| Compound | Space group | System | Method | Remark | Classical capture barrier from the configuration-coordinate curves (electron capture at charge +2) [eV] |
|---|---|---|---|---|---|
| monoclinic HfO2 | P21/c | Si on Hf's site next to a vacancy of O, on the O site with 3 Hf neighbours at a mean 2.08 Å, net spin 0 μB at charge +2 and 1 μB at charge +1 | DD-r²SCAN | one charge is never the lowest (negative U); from an extrapolated curve; such barriers missed their lab check, and real ones can be far lower | 0.07 |